Calculated properties

At the r2SCAN level, an In atom (bonded to 6 O; 3.98 Å from the defect) at an O vacancy holding two H (charge 0; as two H on metals; the missing O was bonded to 2 In and 1 Ga; nearest metals Ga at 1.9 Å, In at 2.1 Å, In at 2.2 Å, Ga at 3.6 Å and In at 3.7 Å) in amorphous In-Ga oxide (In:Ga = 1:1) (remark: such values missed their lab check, which had only other elements; a learned potential made the glass) shows a ¹¹⁵In quadrupolar coupling constant C_Q of 232 MHz and an asymmetry parameter of the nuclear quadrupole interaction of 0.41.